Simulation summary

Compound & Symmetry & Functional & Remark & Result \\
\hline
GeSb2O7 & P42/m & r²SCAN+rVV10 & - & formation energy -1.58 eV atom⁻¹ \\
Sc6SbO12 & R-3 & r2SCAN & the magnetic order is undecided & net magnetization 0.05 μB per atom \\
CuZn2GaTe4 & I-42m & r²SCAN+rVV10 & - & bulk elastic modulus 55 GPa \\
WGaSi & Pbcm & r2SCAN & - & net magnetization 0.00 μB per atom \\